DFT results

Q: What does GW (G0W0 from r²SCAN) give for rhombohedral ZrSn3S6Se2 [R-3m, no. 166]?
A: The computed band gap is 1.40 eV.

Task: estimate the PBEsol result for CaLaIn4 [Imm2].
Answer: volume 26.9 Å³ per atom